The (010) surface of BaAg2GeS4 in I222 (10.3 Å film) was studied in mTASK, where its ionization potential (IP) equals 5.30 eV.
orthorhombic ordered Hg0.5Zn0.5S in Pna21 was studied in r²SCAN+SOC (remark: doubtful: it includes the strain energy of another functional's geometry), where its formation energy from the elements equals -0.62 eV atom⁻¹.